DFT results

crystal; system; method; remark; result
breakdown of Co(CH₂CHCH₂)(CO)₃ already adsorbed on Al/Co-terminated CoAl(110) into Co(CO)₃* and CH₂CHCH₂*; -; harmonic transition-state theory on RPBE//rev-vdW-DF2; "the program warned about an electronic state; the reactant is unbound in this method, so this means little"; "lg(k_fwd/s⁻¹) at 200 °C 6.9; lg(k_fwd/s⁻¹) at 300 °C 8.1; lg(k_fwd/s⁻¹) at 400 °C 9.0"
the reaction Rh(C2H4)(acac)* → Rh(acac)* + C2H4* on Rh(111); acac: acetylacetonate; harmonic transition-state theory on r2SCAN+rVV10//rev-vdW-DF2; "the same calculation in rev-vdW-DF2 missed its lab check on barriers; the saddle has no imaginary mode on a rigid slab; the slab's lower magnetic state isn't used"; "lg(k_fwd/s⁻¹) at 200 °C 10.3; lg(k_fwd/s⁻¹) at 300 °C 10.9; lg(k_fwd/s⁻¹) at 400 °C 11.3; common logarithm of the rate constant of the back reaction in s⁻¹ per site, at 300 °C and unit coverages 12.5"
surface decomposition of Ru(CH₂CHCHCH₂)* to Ru* + CH₂CHCHCH₂* over Ru(101̄5); -; harmonic transition-state theory on rev-vdW-DF2; this method missed its lab check on barriers; "lg(k_fwd/s⁻¹) at 200 °C 4.4; lg(k_fwd/s⁻¹) at 300 °C 5.9; lg(k_fwd/s⁻¹) at 400 °C 7.0; common logarithm of the rate constant of the back reaction in s⁻¹ per site, at 300 °C and unit coverages 4.8"
the reaction CH3C* → CH3* + C* on Mo(111); -; harmonic transition-state theory on RPBE//rev-vdW-DF2; -; "lg(k_fwd/s⁻¹) at 200 °C 3.5; lg(k_fwd/s⁻¹) at 300 °C 5.2; lg(k_fwd/s⁻¹) at 400 °C 6.5; common logarithm of the rate constant of the back reaction in s⁻¹ per site, at 300 °C and unit coverages 4.8"